Computed values

crystal	space group	case	method	remark	result
perovskite BaTiO3 with 1 Si for Ti in 8 formula units	-	stress-free, space group R3m, pseudocubic axes a ≤ b ≤ c	DFT-LDA	the same calculation in PBEsol on the r2SCAN+rVV10 structure missed its lab check; functionals give different space groups	optical dielectric constant ε_opt (E ∥ a) 6.18; ion-clamped dielectric constant along b 6.18; optical dielectric constant along the c axis 6.18
IrSi	Pnma	interstitial Ir	r2SCAN meta-GGA	not checked against measurements; the perfect crystal would probably distort at 0 K; the crystal distorts easily, so it may depend on the cell; may not be converged with the cell's size	defect formation energy (effective), E_f^eff, for the on-stoichiometry crystal at 300 °C 1.98 eV
Pt(111) with 0.9 F per nm² on its terrace	-	etch step *PtF2 + *F → PtF3(g) (the Pt is an adatom, and takes F from the terrace), 1.07 nm² cell	rev-vdW-DF2//r2SCAN+rVV10	not checked against measurements; its electronic state is in doubt	forward activation energy 0.61 eV; ETS − E_products(ads) 0.98 eV
gaseous HfI(NMe2)2	-	name: bis(dimethylamido)iodohafnium	ωB97X-D3(BJ)	-	d(Hf–I) 2.725 angstrom; distance between the central Hf atom and a coordinating N atom 2.013 angstrom; I-Hf-N bond angle (min.) 121 °; largest I–Hf–N bond angle 122 °; angle subtended at Hf by two N atoms 117 °
surface reaction CH₂NH₂_ads → CHNH₂_ads + H_ads on C54-type TiSi₂(131) terminated by both Si and Ti atoms (axis convention a < b < c)	-	-	harmonic transition-state theory on RPBE//rev-vdW-DF2	-	log10 kf(200 °C) in s⁻¹ 3.5; log10 kf(300 °C) in s⁻¹ 5.1; log10 kf(400 °C) in s⁻¹ 6.3; log10 of the reverse rate constant in s⁻¹ at 300 °C, per site at unit coverages 6.9
alpha-quartz O₂Si	-	selenium-on-oxygen substitution (Se_O)	r2SCAN with HSE06 band edges	such peaks were too low in GaN	PL band maximum ħω_max for radiative capture of a CBM electron in charge state +1 4.62 eV
single Li atom on free-standing monolayer 1H-WSe₂ with a V_WSe3 vacancy complex (one W and three neighbouring Se, cut from the upper face)	-	initial adsorption site, atom arriving from below	r2SCAN+rVV10	this method missed its lab check	z coordinate relative to the sheet's mid-plane -2.03 angstrom
gas-phase abstraction Ru(C2H5)Cp(CO)2 + OH → Ru(C2H4)Cp(CO)2 + H2O	-	-	transition-state theory with Eckart tunneling on PBE0-D3(BJ)//ωB97X-D3(BJ)	not checked against measurements; overstated, as the saddle lies below the reactants	log10 of the high-pressure-limit rate constant (cm³ molecule⁻¹ s⁻¹) at 100 °C -11.1; log10 of the high-pressure-limit rate constant (cm³ molecule⁻¹ s⁻¹) at 200 °C -11.5; log10 of the high-pressure-limit rate constant (cm³ molecule⁻¹ s⁻¹) at 300 °C -11.7; log10 of the high-pressure-limit rate constant (cm³ molecule⁻¹ s⁻¹) at 400 °C -11.9